| formula | space group | system | functional | remark | result |
|---|---|---|---|---|---|
| TaSi2 | P6222 | free-standing 0.45 nm diameter [10-10] nanowire, 9 atoms per repeat, as Ta3Si6, 300 K, current along the wire | DFT (r2SCAN) | not checked against measurements; partly reconstructed from the ideal cut | ballistic electrical conductance for a chemical potential shift of -0.2 eV 1.98 G₀; ballistic electrical conductance for a chemical potential shift of -0.1 eV 2.00 G₀; ballistic electrical conductance for a chemical potential shift of +0.1 eV 1.56 G₀; ballistic electrical conductance for a chemical potential shift of +0.2 eV 1.21 G₀ |
| protonolysis channel of the gas-phase HfCl$_4$ + CH$_3$C(O)OH reaction leading to Hf(CH$_3$C(O)O)Cl$_3$ + HCl | - | - | ωB97X-D3(BJ) | - | Hf-O bond length in the first product (bond formed by the reaction) 2.14 Å; MBO(Hf–O) for the new bond in the first product 1.16; Hirshfeld charge of Hf in the first product 0.69 e; H-Cl bond length in the second product (bond formed by the reaction) 1.28 Å; Mayer's bond order for the new hydrogen-chlorine bond in the second-listed product 0.99 |
| Si$_{0.5}$Ge$_{0.5}$(100) with mixed Si-OH/Ge-H dimer termination, on alternate sides of the row | - | etch step (*GeH)(*Si)2Si(OH) + HBr(g) → (*GeH)(*Si)SiBr(OH) + *SiH (HBr breaking the Si-Si back bond), Si site with starting neighbours O 1.66 Å, Si 2.35 Å, Si 2.37 Å, Ge 2.47 Å, cell area 1.22 nm² | HSE06-D3(BJ)//r2SCAN+rVV10 | not checked against measurements; one random arrangement of the alloy; other bonds change too | energy of the product relative to the separated reactants -0.54 eV |
| Ni atom dissolved interstitially in amorphous Si$_4$O$_5$N$_2$ | - | ground-state site in each structural model, averaged over models | DD-PBE0 on r2SCAN geometries | not checked against measurements; a learned potential made the glass | ε(2+/+) − E$_v$ 2.51 eV; ε(+/−) − E$_v$ 4.18 eV |
| a 3-atom Mg cluster on monolayer MoSe2 | - | unreacted with the surface | r2SCAN+rVV10 | this method missed its lab check | flat-lying to heaped or upright conversion energy 0.50 eV |
| substitutional F at the O site in amorphous Al$_2$O$_3$ between two Ru(0001) electrodes | - | in a-Al$_2$O$_3$, 4.3 Å from the outermost atomic plane of the electrode at interface 1, coordinated by 3 Al, 10.5×10¹³ cm⁻² | hybrid DFT (HSE06) | one site in one model; run without spin; not checked against measurements | formation energy at the Fermi energy of the electrode, using F$_2$ and O$_2$ molecules as chemical potential references -0.27 eV |
| amorphous indium-zinc oxide (2:1 In:Zn) | - | Zn atom (bonded to 4 O; 3.66 Å from the defect) at an O vacancy holding two H (charge 0; as two H on metals; the missing O was bonded to 4 In; nearest metals In at 1.7 Å, In at 2.4 Å, In at 2.4 Å, In at 2.8 Å and Zn at 3.7 Å) | HSE06 on r2SCAN geometries | such values missed their lab check; a learned potential made the glass; includes a lasting rearrangement of the glass | ⁶⁷Zn quadrupole coupling constant (C_Q) 15.1 MHz |
| tetragonal (P4mm) PbZr$_{0.5}$Ti$_{0.5}$O$_3$(001) sandwiched between SrO-terminated SrVO$_3$(001) electrodes under short-circuit conditions | - | cation-plane thickness 17, (Zr,Ti)O$_2$ terminations, ordered Zr-Ti alloy, cubic SrVO$_3$ perovskite electrodes strained to the film, idealized abrupt single-domain model | HSE06 band edges on the r2SCAN+rVV10 line-up | this method missed its lab check; sensitive to spin; carriers spilled into the film in r2SCAN+rVV10, so barriers and fields reflect a pinned band edge, not the interface | electron SBH at the interface on the tail side of the polarization vector 1.91 eV; Schottky barrier for electrons Φ$_{Bn}$ (P toward the contact) -0.07 eV; Φ$_p$ (P pointing away from the interface) 1.66 eV; Φ$_p$ (P pointing toward the interface) 3.64 eV |
| Si–N bond-breaking reaction between HF$_2$⁻ and a cluster mimicking silicon nitride (Si(NH$_2$)$_2$F-NHSiH$_3$) under aqueous conditions | - | associative pathway, 6 additional explicit waters, etchant concentration 1 mol/L | ωB97M-V/SMD//B3LYP-D4 | this method missed its lab check | relative electronic energy of TS2 (Si–O bond forming, separated reactants = 0) -38.6 kJ/mol; ΔE$_{elec}$ of INT2 (adduct) vs. separated reactants -56.2 kJ/mol; ΔE‡ of TS3 for 2 H transfers, measured from the separated reactants -45.8 kJ/mol |
| shorted FeCAP made of (001)-oriented Pca21 ZrO$_2$ and W(110) electrodes | - | 8 cation planes thick, bcc W strained to fit the film, abrupt single-domain model, polarization counted from cubic fluorite, with 1/2 O removed and 1/2 N added for each outermost cation at its top interface, polarized toward the top interface, planes counted from the interface that the polarization points away from | r2SCAN+rVV10 | not checked against measurements | average cation Bader charge in cation layer 1 2.45 e; average cation Bader charge in cation layer 2 2.68 e; average cation Bader charge in cation layer 3 2.68 e; average cation Bader charge in cation layer 4 2.68 e; average cation Bader charge in cation layer 5 2.68 e; average cation Bader charge in cation layer 6 2.68 e |
| amorphous InGaZnO_x (In/Ga/Zn molar ratio 2/1/3) | - | Zn atom (bonded to 4 O; 2.87 Å from the defect) at interstitial H (charge -1; as H on metal; nearest metals Zn at 1.5 Å, Zn at 1.8 Å, Zn at 1.9 Å, Zn at 2.9 Å and Zn at 3.4 Å) | DFT (r2SCAN) | such values missed their lab check; a learned potential made the glass; usually not the lowest form at this charge; includes a lasting rearrangement of the glass; the sign means little, as η is near 1 | ⁶⁷Zn quadrupole coupling constant (C_Q) -14.5 MHz; quadrupolar asymmetry 0.98 |
| Al$_{0.75}$Sc$_{0.25}$N in the wurtzite structure with 4.17% C and 4.17% O anion substitution | - | σ = 0, Al$_{36}$Sc$_{12}$C$_2$N$_{44}$O$_2$ SQS (one configuration), homogeneous P reversal, wurtzite → h-BN-like → inverted wurtzite | DFT-PBEsol | the same calculation in r2SCAN+rVV10 missed its lab check; real films switch at far lower fields | intrinsic coercive field for forward switching, from the steepest slope of the energy path 11.6 MV/cm; intrinsic coercive field for backward switching, from the steepest slope of the energy path 12.0 MV/cm |
| amorphous indium-gallium oxide (1:1 In:Ga) | - | In atom (bonded to 6 O; to 5 O without the defect; 2.85 Å from the defect) at an O vacancy (charge +2; the missing O was bonded to 1 In and 2 Ga; nearest metals In at 2.2 Å, Ga at 2.4 Å, Ga at 2.8 Å, In at 2.9 Å and In at 3.4 Å) | DFT (r2SCAN) | not checked against measurements; a learned potential made the glass; includes a lasting rearrangement of the glass; without the cell's charged background, about 0.2 eV higher per unit of positive charge; with the core hole its sign may differ | In 1s binding energy shift without final-state effects, relative to the In average in the defect-free film 0.19 eV; initial-state contribution to the In 1s binding energy shift, referenced to the same atom with no defect present 0.21 eV |
| a free-standing (011) film of 8 cation layers cut from polar orthorhombic (Pca21) Hf0.5Zr0.5O2 | - | polar axis c, Hf and Zr in alternate planes, with 3 × (O added as a peroxide) on each face per 37 Å² cell | r2SCAN+rVV10 | not checked against measurements; the bare film is only metastable | change in ionization potential relative to the bare film (from the bulk VBM, averaged over both surfaces) 2.11 eV |
| the reaction Al(Me-amd)(C2H5)2* → Al(Me-amd)(C2H5)* + C2H5* on Al/Cu-terminated θ-CuAl2(101) | - | Me-amd: N,N'-dimethylacetamidinate | harmonic transition-state theory on RPBE//rev-vdW-DF2 | - | log10 k$_b$ (s⁻¹ per site, unit coverages) at 300 °C 5.6; log10 of the fraction of gas-phase collisions with the surface that lead to reaction at 300 °C -12.3 |
| previously adsorbate-free (110) face of rutile-structure GeO$_2$ loaded with 0.9 HF per square nanometer | - | surface unit cell of 1.07 nm² | r2SCAN+rVV10 | sensitive to the slab's thickness | initial mean Bader charge of surface O later bonded to 1 added H -1.23 e; mean atoms-in-molecules (AIM) Bader charge after the modification for surface O having 1 added H in its coordination shell -1.25 e; average initial length of the O–Ge back bonds left unbroken by the modification, for surface O atoms that bond to 1 added H 1.787 Å; d$_{bb}$(O–Ge), mean over intact back bonds, after modification, surface O bonded to 1 added H 1.935 Å |